Simulation summary

According to r2SCAN meta-GGA, hexagonal Ti2TaC2N (space group #194) has a magnetic moment of 0.0 μB/atom.

At the learned potential, on a structure that it relaxed and DFT didn't level, the (100) surface of V17Fe3Sb16 (space group P2) (slab: large) shows an adsorption energy of H by a learned potential, on a structure that it relaxed and DFT didn't of 0.08 eV, an adsorption energy of S by a learned potential, on a structure that it relaxed and DFT didn't of -1.52 eV and an adsorption energy of H less that of S by a learned potential, on a structure that it relaxed and DFT didn't of 1.60 eV.

At the r2SCAN meta-GGA level, La4O4TeSe (space group P-3m1) shows a density of 6.32 g/cm³, an energy above competing phases of 57 meV/atom and a cohesive energy of 6.48 eV/atom.

According to r2SCAN meta-GGA, the (010) surface of LaNiPb3 (space group Cmmm) (no spin) has a work function of 4.3 eV.

At the r2SCAN+rVV10 level, monoclinic PuB2O6 (space group #15) shows a shear modulus of 31 GPa and a Young's modulus of 78 GPa.

According to r2SCAN meta-GGA, trigonal CsSc2ThAsTe3 (space group #164) has a magnetic moment of 0.0 μB/atom.

According to HSE06 hybrid DFT, monoclinic Cu8PdO9 (space group #15) has a magnetic moment of 0.0 μB/atom.

According to r2SCAN+rVV10, the (102) surface of CdBeS2 (space group I-42d) has a surface energy of 0.7 J/m2.

According to r2SCAN meta-GGA, rhombohedral Al17P18H3 (space group #160) has a shear modulus of 45 GPa and a Young's modulus of 114 GPa.

At the r2SCAN meta-GGA level, orthorhombic CuGa2Al5 (space group #63) shows a formation energy of 0.0 eV/atom.

At the DD-RSH-CAM with spin-orbit coupling level, monoclinic MgInAlSiO6 (space group #4) shows a calculated excess of the least direct gap over the band gap by DD-RSH-CAM of 0.00 eV.

According to r2SCAN meta-GGA, MnAlN2 (space group I-42d) (remark: the magnetic order is undecided) has a magnetic moment of 0.0 μB/atom.

According to r2SCAN meta-GGA, trigonal KBa3Sr4Ir4Ta4O24 (space group #164) has a bulk modulus of 168 GPa.

According to r2SCAN+rVV10, monoclinic BaLa9As8SeS (space group #8) has a bulk modulus of 69 GPa.

At the r2SCAN meta-GGA level, monoclinic Rb15In7Ir8O30 (space group #12) shows a density of 7.78 g/cm³, an energy above competing phases of 84 meV/atom and a cohesive energy of 4.17 eV/atom.

At the r2SCAN meta-GGA level, trigonal NaRuO3 (space group #163) shows a calculated band gap of 0.9 eV.